Computed values

* β-Ge3N4 [P63/m], O substituting for N (site 1 of 2), 6.25% O: PBEsol a-axis lattice constant 8.096 angstrom, c-axis lattice parameter 3.109 angstrom, avg. dopant–NN distance (3 neighbors) 1.917 angstrom, relative variation of the volume per atom 1.721 %